Formula, Symmetry, System, Functional, Remark, Result
ZrTi6Sn4, R-3m, -, PET-OMAD-S (machine-learned potential), -, volume 18.7 Å³ per atom
Y2SnN, P63/mmc, -, HSE, doubtful: it includes the strain energy of another functional's geometry, formation energy -1.26 eV per atom
Hf3Zr2C4N, R-3m, -, r²SCAN, -, density of states within about 0.4 eV of the Fermi level 0.151 states/eV per atom
ordered PtGe0.5Si0.5, Pmc21, "neutral V_Si (site 1 of 2), cell size N_atoms = 32", r²SCAN, -, density of states within about 0.4 eV of the Fermi level 0.241 states/eV per atom
Zr8Ga4CN3, P-3m1, "neutral V_N (site 1 of 2), cell size N_atoms = 48", r²SCAN, -, density of states within about 0.4 eV of the Fermi level 0.393 states/eV per atom
BaCuCrAs2, I-4m2, "(100) face, film thickness 8.1 Å", DFT-LDA, -, net magnetic moment 0.58 μB per atom
TaPtAl, F-43m, -, PET-OMat-S (machine-learned potential), -, bulk modulus 165 GPa
Mn2SnF6, P-31m, "(11-20) face, film thickness 11.1 Å", DFT-LDA, -, theoretical band gap 2.27 eV